Calculated properties

Within GGA-PBEsol, the (100) surface of SrMgTiPt2 (I-4m2) (4.3 Å film) is found to have a density of electronic states g(E) within roughly 0.2 eV on either side of the Fermi level of 1.090 states/eV per atom. orthorhombic tungsten diphosphide was studied in GAM, where its density of electronic states g(E) within roughly 0.2 eV on either side of the Fermi level equals 0.188 states/eV per atom.